Simulation summary

HfRh5Ge (P4/mmm, #123) by r²SCAN → mean Bader basin volume (Hf) 11.8 Å³, mean Bader basin volume (Rh) 16.6 Å³, mean Bader basin volume (Ge) 12.0 Å³
Ti4InSb (C2/m) by r²SCAN → mean Bader basin volume (Ti) 14.6 Å³, mean Bader basin volume (In) 24.4 Å³, mean Bader basin volume (Sb) 27.4 Å³
Ba6AgAu2 (Pnnm, #58) by r²SCAN → mean Bader basin volume (Ba) 47.6 Å³, mean Bader basin volume (Ag) 53.9 Å³, mean Bader basin volume (Au) 55.1 Å³
TiNi2Pt (Cmcm, #63) by r²SCAN → mean Bader basin volume (Ti) 8.8 Å³, mean Bader basin volume (Ni) 11.6 Å³, mean Bader basin volume (Pt) 18.6 Å³
Ta2Ni3Ga (P6_3/mmc, #194) by r²SCAN → mean Bader basin volume (Ta) 14.9 Å³, mean Bader basin volume (Ni) 12.3 Å³, mean Bader basin volume (Ga) 12.6 Å³
Ba3LaY2Cu6O14 (Fmm2, #42) by r²SCAN → mean Bader basin volume (Ba) 21.9 Å³, mean Bader basin volume (La) 18.6 Å³, mean Bader basin volume (Y) 11.9 Å³, mean Bader basin volume (Cu) 10.5 Å³, mean Bader basin volume (O) 12.1 Å³
CaAgIn (Imm2, #44) by r²SCAN → mean Bader basin volume (Ca) 15.4 Å³, mean Bader basin volume (Ag) 28.7 Å³, mean Bader basin volume (In) 30.7 Å³
PdGaF5 (Immm, #71) by r²SCAN → mean Bader basin volume (Pd) 15.6 Å³, mean Bader basin volume (Ga) 6.3 Å³, mean Bader basin volume (F) 14.4 Å³
SmPt2Si2 (P4/nmm, #129) by r²SCAN → mean Bader basin volume (Sm) 17.4 Å³, mean Bader basin volume (Pt) 23.3 Å³, mean Bader basin volume (Si) 11.7 Å³
CaAl2Si3O10 (Cc, #9) by r²SCAN → mean Bader basin volume (Ca) 13.6 Å³, mean Bader basin volume (Al) 3.5 Å³, mean Bader basin volume (Si) 2.8 Å³, mean Bader basin volume (O) 18.2 Å³
TiIrPtAl (I-4m2) by r²SCAN → mean Bader basin volume (Ti) 8.8 Å³, mean Bader basin volume (Ir) 22.4 Å³, mean Bader basin volume (Pt) 21.3 Å³, mean Bader basin volume (Al) 5.7 Å³
MnAu6Ga2 (C2/c, #15) by r²SCAN → mean Bader basin volume (Mn) 11.4 Å³, mean Bader basin volume (Au) 20.2 Å³, mean Bader basin volume (Ga) 12.7 Å³
Zr2NiIr (Pmn2_1, #31) by r²SCAN → mean Bader basin volume (Zr) 14.0 Å³, mean Bader basin volume (Ni) 17.4 Å³, mean Bader basin volume (Ir) 25.3 Å³
NiCuZn2 (P4/mmm) by r²SCAN → mean Bader basin volume (Ni) 12.4 Å³, mean Bader basin volume (Cu) 12.1 Å³, mean Bader basin volume (Zn) 11.7 Å³
LaCr4N4 (I4/m, #87) by r²SCAN → mean Bader basin volume (La) 16.7 Å³, mean Bader basin volume (Cr) 10.1 Å³, mean Bader basin volume (N) 10.9 Å³
TaNbMo2 (Fm-3m) by r²SCAN → mean Bader basin volume (Ta) 15.9 Å³, mean Bader basin volume (Nb) 14.7 Å³, mean Bader basin volume (Mo) 18.0 Å³
In2TeO6 (Pnnm, #58) by r²SCAN → mean Bader basin volume (In) 12.0 Å³, mean Bader basin volume (Te) 8.5 Å³, mean Bader basin volume (O) 14.6 Å³
Yb3GaC (Pm-3m, #221) by r²SCAN → mean Bader basin volume (Yb) 17.8 Å³, mean Bader basin volume (Ga) 40.3 Å³, mean Bader basin volume (C) 17.8 Å³
Cs3BO3 (Pbam, #55) by r²SCAN → mean Bader basin volume (Cs) 34.1 Å³, mean Bader basin volume (B) 1.9 Å³, mean Bader basin volume (O) 18.1 Å³
YMgZn4 (P6/mmm, #191) by r²SCAN → mean Bader basin volume (Y) 16.9 Å³, mean Bader basin volume (Mg) 6.2 Å³, mean Bader basin volume (Zn) 21.5 Å³
YMgAg4Al2 (R-3m, #166) by r²SCAN → mean Bader basin volume (Y) 15.9 Å³, mean Bader basin volume (Mg) 5.7 Å³, mean Bader basin volume (Ag) 24.7 Å³, mean Bader basin volume (Al) 14.3 Å³
Tl3Mg2UTe6 (C2/m) by r²SCAN+rVV10 → mean Bader basin volume (Tl) 31.3 Å³, mean Bader basin volume (Mg) 7.0 Å³, mean Bader basin volume (U) 22.0 Å³, mean Bader basin volume (Te) 42.6 Å³
Na4IrO5 (P-1, #2) by r²SCAN → mean Bader basin volume (Na) 7.9 Å³, mean Bader basin volume (Ir) 11.0 Å³, mean Bader basin volume (O) 15.0 Å³
Fr3Cl2F (P-3m1, #164) by r²SCAN+rVV10 → mean Bader basin volume (Fr) 42.7 Å³, mean Bader basin volume (Cl) 38.2 Å³, mean Bader basin volume (F) 19.2 Å³